Crystal & Case & Theory & Remark & Ta 4f7/2 core-level binding energy (CLBE, Fermi-level reference, aligned to one measured peak) [eV] & XPS chemical shift of Ta 4f7/2 from the substrate component [eV] \\
\hline
Ta(110) (clean surface) & surface Ta atom (bonded to 10 Ta, and to B and Cl of the adsorbate; 0.1 Å above the adsorbate-free surface's top heavy atom; Ta-Ta 2.77 to 3.39 Å, Ta-adsorbate B 2.23 Å, Ta-adsorbate Cl 2.54 Å) beside reacted BCl3 (split into BCl (on Ta) and 2 × Cl (on Ta)), adsorbate coverage of 0.81 per nm² & RPBE ΔSCF on r2SCAN+rVV10 geometries & its lab check passed, but had no case like this; other products may be lower & 21.82 & 0.25 \\